DFT results

* Ga2LiPS2 [Cmc2_1]: r²SCANh ΔEf -0.99 eV per atom